Calculated properties

## carborundum in P63mc, No. 186, (4,4) quadruple Shockley-type stacking fault on (0001), 4H polytype, Zhdanov numbers counted towards the Si face, repeated every 60 Å
r2SCAN results
remark: not checked against measurements
computed bandgap of the fault-free crystal: 2.607 eV